DFT results

Crystal	System	Functional	Remark	¹⁷O quadrupole coupling C_Q (eQV_zz/h) [MHz]
low-density non-crystalline InGaZnO4 (mass density 5.24 g/cm³)	O atom (bonded to 1 In, 1 Ga and 2 Zn at 1.88 to 2.29 Å), pristine, quenched model 1	HSE06 on r2SCAN geometries	such values missed their lab check; a learned potential made the glass	2.04